Crystal, Symmetry, Case, Method, Remark, Result
one additional Br atom incorporated in an amorphous TaN matrix, -, "in one cell, at the highest saddle of the easiest endless path, with nearby atoms Ta 2.48, N 2.55, Ta 2.56, Ta 2.68, Ta 2.77, Ta 2.79, Ta 2.79, Ta 3.07 Å away", DFT-r2SCAN, a learned potential made the glass, q_Bader(Br) -0.82 e; approximate partial atomic volume of bromine 23.7 Å3; greatest distance moved by a host atom (one of the tantalum atoms) 1.56 Å
(2×2)-O_hcp/Ru(0001) at θ_O = 0.25, -, "O atom (bonded to C and Si, and to Ru of the surface; one of 2 alike) of intact adsorbed Si(nPr)(OMe)3, coverage 0.57 × 10¹⁴ cm⁻²", RPBE ΔSCF on r2SCAN+rVV10 geometries, "its lab check passed, but had no case like this", O 1s core-level binding energy relative to EF (calibrated against one experimental peak) 532.49 eV
interstitial N hopping along the (101) twin boundary in MnP-type NiSi, -, -, DFT-PBEsol, not checked against measurements; a path might leave an antisite behind; some host atoms leave their sites in the lowest form, "migration barrier along [010] 1.40 eV; minimum migration barrier over directions, relative to the bulk value 0.66 eV; migration barrier in the easiest direction minus the bulk's, plus the segregation energy -0.87 eV"
BCl3 adsorbed on a bare InAs(110) slab, -, "adsorbed without dissociation, 0.64/nm²", r2SCAN+rVV10, -, net charge of the adsorbed species by Bader partitioning -0.52 e; VL shift upon adsorption 0.40 eV
P on Mo's site in amorphous Mo2C, -, mean over sites, PBEsol on r2SCAN geometries, not checked against measurements; a learned potential made the glass; some hops differ from the host atom's; sites were chosen for an easy hop of the host's atom, "binding energy with an adjacent molybdenum vacancy, positive when binding is favorable -0.07 eV"
interstitial O in amorphous In-Ga oxide (In:Ga = 1:5), -, "at a site where it rests at charge 0 as a peroxide ion, with O bonded to Ga at 2.00 Å, Ga at 2.09 Å, and O bonded to Ga at 1.87 Å, Ga at 1.99 Å, Fermi level at the conduction band minimum, against ½O2", HISS, "a learned potential made the glass; not checked against measurements, and a related check on crystals missed; one site in one model; includes a lasting rearrangement of the glass", E_f (q = 0) 1.12 eV
Si2CN4 (silicon carbodiimide nitride), "Aea2, no. 41", niobium at the silicon position (Nb_Si), DFT-HSE06, -, "Nb–N nearest-neighbour bond length for charge -2 1.90 Å; Nb off-site displacement, q = -2 0.78 Å"
WSi2 (tungsten disilicide), -, "[1-11]-oriented step edge on the (110) face, C11b structure, unreconstructed single-layer step on the vicinal (4 3 -1) surface, 13.7 Å terraces, second-lowest-energy edge termination (PBEsol, midway chemical potentials), least-coordinated atom Si with 5 neighbours, 1 excess Si atom per period relative to bulk plus terraces", DFT-PBEsol, such dipoles came out smaller than the few measured ones, step-induced dipole moment μ per edge repeat (μ > 0 lowers the work function) -0.463 D
the aqueous cleavage of the Sn-O bond of SnF3-OSi(OH)3 (a cluster model of a silicate of Sn) by HCl, -, "3 further explicit waters, etchant at 1 mol/L, its parts already together, a path on which the metal first binds the new group", ωB97M-V/SMD//B3LYP-D4, "this method missed its lab check; includes the metal's uptake of water; the metal may hold too few waters; forms with a further bridge, which can be much lower, were left out", electronic energy change from the isolated reactants to the product complex -211.9 kJ/mol
amorphous In-Ga-Zn oxide (In:Ga:Zn = 1:3:2), -, "Ga atom (bonded to 4 O; 3.96 Å from the defect) at interstitial H (charge +1; as a hydroxyl; nearest metals Zn at 2.3 Å, Ga at 2.3 Å, Zn at 2.8 Å, Ga at 2.9 Å and Ga at 3.0 Å)", LAK on r2SCAN geometries, such values missed their lab check; a learned potential made the glass; includes a lasting rearrangement of the glass, NQCC C_Q for Ga-71 11.8 MHz
regular Si-Si bond with added F near the interface of SiO2 on relaxed Si0.5Ge0.5(001), -, 0.7 Å from interface 2 on the Si0.5Ge0.5 side, DFT-r2SCAN, one site in one model; not checked against measurements, "F passivation (binding) energy vs. interstitial F at 8.8 Å depth in Si0.5Ge0.5, EF − E_VBM = 0 in Si0.5Ge0.5, positive if bound 0.87 eV"
α-cristobalite SiO2(101) with 4.9 single silanols per nm², -, "I atom (in HIOSb; bonded to Sb; accepting an H bond from O) of the adsorbed product of the step O-SbI2* + H2O → O-SbI(OH)* + HI (earlier: SbI3 binds at O-H and loses I as HI), coverage 0.61 per nm²", r2SCAN ΔSCF on r2SCAN+rVV10 geometries, "not checked against measurements; the product may have lower forms; less sure, as electrons probably drifted into a level that the hole pulls down", "ΔBE(I 3d5/2) vs. I bonded to Sb in SbI3(g) -0.02 eV; I 3d5/2 BE shift due to final-state effects, referenced to I bound to Sb in SbI3 vapor -0.30 eV"
gaseous CClBr, -, name: bromochloromethylene, binary-encounter-Bethe (BEB) theory on G0W0 levels//ωB97X-D3(BJ), not checked against measurements, Maxwellian electron-impact ionization rate coefficient at Te = 2 eV 2.5e-16 m³/s; Maxwellian electron-impact ionization rate coefficient at Te = 3 eV 2.1e-15 m³/s; Maxwellian electron-impact ionization rate coefficient at Te = 5 eV 1.4e-14 m³/s; Maxwellian electron-impact ionization rate coefficient at Te = 10 eV 6.9e-14 m³/s
HfZrO4 (HZO), "Pc, no. 7", "silicon–oxygen defect pair (Si_Hf–O_i), polar orthorhombic phase, Hf and Zr in alternate (001) planes, charge -1, spin 1/2, about C1 symmetry, nucleus: Zr with 8 O at 2.13 to 2.45 Å, 2.29 Å from the atom with the most spin", DFT-HSE06, this charge is never the stable one; the isotropic part is numerically unsure by about 3 MHz; the isotropic part lacks core polarization, a_iso(⁹¹Zr) 10.4 MHz
H3O⁺-assisted cleavage of the Si–Ge bond by HF in water for the SiH(GeH3)(OH)-GeH3 cluster model of SiGe, -, "explicit solvation by 3 extra waters, 1 molar etchant in preassociated form, associative channel", ωB97M-V/SMD//B3LYP-D4, this method missed its lab check, "Eel(reactant complex) − Eel(separated reactants) -41.3 kJ/mol; TS1 electronic energy relative to infinitely separated reactants (Si-F bond forming, 2 H transfers) -14.2 kJ/mol; Eel(adduct intermediate) − Eel(separated reactants) -52.0 kJ/mol; ΔEel(TS2, Si–Ge cleavage + 2 H transfers) vs. separated reactants 21.4 kJ/mol; electronic energy change from the isolated reactants to the product complex -141.1 kJ/mol"
WSe2 multilayer of 6 layers stacked AbA CaC AbA BcB AbA BcB, -, "stacking sequence read from the bottom up, capital letters denote anions", HSE06 on r2SCAN+rVV10 geometries, not checked against measurements, calculated VBM–CBM gap 1.61 eV
Al7BN8, "Cm, no. 8", "argon interstitial defect (Ar_i), ordered phase of the alloy", r2SCAN with HSE06 band edges, the carriers may be the host's own; a lower state may be missing; the guest may have taken a host atom's site; the host's gap may be too narrow, trap level Et − Ev (0/2+) 2.47 eV; trap depth Ec − Et (0/2+) 2.62 eV
stibnite antimony sulfide, "Pnma, no. 62", "gold at the antimony position (Au_Sb), at the 4c position, 6 × S at ⟨d⟩ = 2.84 Å", DFT-HSE06, a further charge may be stable, q_max (stable charge states) 2 e; lowest stable defect charge state -2 e
monoclinic zirconium dioxide, -, "fluorine–gallium defect pair (F_O–Ga_Zr), charge -1, spin 1/2, on the O site with 3 Zr at a mean 2.09 Å, about C1 symmetry, nucleus: Zr with 7 O at 2.03 to 2.30 Å, 3.44 Å from the atom with the most spin", DFT-HSE06, this charge is never the stable one; the isotropic part is numerically unsure by about 3 MHz; the isotropic part lacks core polarization, smallest-magnitude principal value of the ⁹¹Zr hyperfine tensor 3.93 MHz; intermediate-magnitude principal value of the ⁹¹Zr hyperfine tensor 4.68 MHz; ⁹¹Zr hyperfine interaction tensor eigenvalue of greatest magnitude 5.75 MHz
fluorinated (-111) facet of m-HfO2 carrying 18.3 F per nm², -, "one impact of a neutral 5 eV F atom, impinging along the normal, aimed 0.1 Å from the highest Hf, with the line 0.54 Å from an F atom 1.8 Å over the top and 0.10 Å from an Hf atom in the top level, surface at 0 K", r2SCAN molecular dynamics, "one trajectory, not a mean", largest depth attained by F along the inward normal from the uppermost host atom (negative above it) -1.01 Å; projectile–F distance of closest approach 1.45 Å; projectile–Hf distance of closest approach 1.74 Å; projectile–O distance of closest approach 1.74 Å
O interstitial near the amorphous HfO2/amorphous InGaZnO4 interface, -, "6.9 Å into the amorphous InGaZnO4 layer from interface #2, charge-0 geometry bonded to 1 In + 1 O + 1 Zn, charge--2 geometry bonded to 1 Ga + 3 Zn", DFT-HSE06, one site in one model; a metastable level; the glass itself may hold the carrier; includes a wider rearrangement of the stack; the defect moves or rebonds away from this site; not converged with the cell's size; its depth differs with its charge; this method missed its lab check; includes rebonding, "vertical charge transition level above the VBM of amorphous InGaZnO4 (charge -1 → -2) 2.92 eV; E(q = -2, geometry of q = -1) − E(q = -2, relaxed geometry) 1.99 eV; configuration coordinate displacement ΔQ for the -1/-2 transition 29.8 amu^½ Å"
"sphalerite-structure GaN:(Li,Ta) with 12.5 at.% Li and 12.5 at.% Ta relative to all cations", -, "fully relaxed Ga36Li6Ta6N48 supercell, one special quasi-random structure", DFT-r2SCAN, not checked against measurements, energy relative to the wurtzite-type (B4) structure -50.4 meV per formula unit
surface-bound AlCl on aluminum-terminated NiAl(100), -, -, rev-vdW-DF2, -, "ΔE_ZPE upon adsorption 0.04 eV; net charge of the adsorbed species by Bader analysis -0.09 e; adsorbate-induced work function change, one adsorbate per 1.0 nm² 0.88 eV; highest-frequency harmonic mode of the adsorbate 513 cm⁻¹"
GaN in the NaCl (B1) structure containing 8.33% magnesium and 4.17% tantalum on the metal sites, -, "fully relaxed Ga42Mg4Ta2N48 supercell, one special quasi-random structure", DFT (LDA), the same calculation in r2SCAN+rVV10 missed its lab check, energy relative to the wurtzite-type (B4) structure 693.3 meV per formula unit